| formula | system | theory | remark | height of Cl relative to the top atomic plane of the clean surface [Å] | Cl–Rh nearest-neighbour distance [Å] | Bader charge on Cl [e] |
|---|---|---|---|---|---|---|
| chlorine interstitial in the subsurface region of Rh(111) | Cl: 1.8 at./nm², strongest-binding site 2.15–4.3 Å deep | rev-vdW-DF2 | metastable, as a structure with a displaced host atom lies over 1 eV lower | -3.12 | 2.17 | -0.34 |